Computed values

According to DFT (PBEsol), the neutral point defect C_i in TiIrGe (Pnma) (24-atom host supercell, chemical potentials taken from the elemental phases) has a defect formation energy of 1.5 eV.
At the MACE-MPA-0 (machine-learned potential) level, the neutral point defect In_Sb (4-fold site) in Ca2Pd4InSb3 (P-4m2) (30-atom host supercell, chemical potentials taken from the elemental phases) shows a defect formation energy of 0.2 eV.
At the r2SCAN-L level, the neutral point defect U_Na in Na2UF6 (P321) (27-atom host supercell, chemical potentials taken from the elemental phases) (remark: doubtful: it includes the strain energy of another functional's geometry) shows a defect formation energy of -1.6 eV.
At the MACE-MPA-0 (machine-learned potential) level, a neutral N vacancy in Ca2N (R-3m) (36-atom cell, N-rich) shows a defect formation energy of 2.4 eV.
At the HSE06 hybrid DFT level, the neutral point defect Sb_Al in Al2BiSbO8 (Cmmm) (24-atom host supercell, chemical potentials taken from the elemental phases) (remark: doubtful: it includes the strain energy of another functional's geometry) shows a defect formation energy of 5.6 eV.
At the HSE06 hybrid DFT level, the neutral point defect Ne_i in TiTaAlC (P-6m2) (32-atom host supercell, chemical potentials taken from the elemental phases) (remark: doubtful: it includes the strain energy of another functional's geometry) shows a defect formation energy of 5.6 eV.
At the DFT (PBEsol) level, the neutral point defect V_Cl in Cs2LuAgCl6 (Fm-3m) (40-atom host supercell, chemical potentials taken from the elemental phases) shows a defect formation energy of 3.8 eV.
According to DFT-LDA, the neutral point defect V_In (site 2 of 2) in ordered MgIn0.8Ga0.2 (P4/mmm) (40-atom host supercell, chemical potentials taken from the elemental phases) (remark: doubtful: it includes the strain energy of another functional's geometry) has a defect formation energy of 0.9 eV.
According to DFT (PBEsol), the neutral point defect Pt_In (site 2 of 2) in Ti12PtIn3 (P4/mmm) (32-atom host supercell, chemical potentials taken from the elemental phases) has a defect formation energy of -1.3 eV.
At the vdW-DF2 level, a neutral Sb vacancy (site 3 of 4) in In4GaAsSb4 (Imm2) (30-atom cell, from the pure elements) (remark: doubtful: it includes the strain energy of another functional's geometry) shows a defect formation energy of 0.6 eV.
At the r2SCAN meta-GGA level, the neutral point defect Al_P (site 3 of 8) in ordered Ga0.125Al0.875P (P3m1) (48-atom host supercell, chemical potentials taken from the elemental phases) shows a defect formation energy of 4.7 eV.
At the DFT (PBEsol) level, the neutral point defect V_C (site 5 of 6) in ordered W0.5Mo0.5Si2C3 (P3m1) (48-atom host supercell, chemical potentials taken from the elemental phases) shows a defect formation energy of 1.6 eV.
According to TM, the neutral point defect V_Mo (14-fold site) in Mo4Cr3 (P6/mmm) (28-atom cell, Cr-rich growth conditions) (remark: doubtful: it includes the strain energy of another functional's geometry) has a defect formation energy of 3.1 eV.
According to r2SCAN+SOC, a neutral Ta-on-Ti antisite in Ta2TiC3 (P-3m1) (48-atom cell, from the pure elements) (remark: doubtful: it includes the strain energy of another functional's geometry) has a defect formation energy of 0.4 eV.
According to DFT (PBEsol), the neutral point defect V_Ir (site 1 of 3) in La2Ir4CuGa3 (P-4m2) (30-atom host supercell, chemical potentials taken from the elemental phases) has a defect formation energy of 1.4 eV.
According to r2SCAN meta-GGA, the neutral point defect C_i in Mo7Ag (P4/mmm) (32-atom cell, Mo-rich growth conditions) has a defect formation energy of 0.8 eV.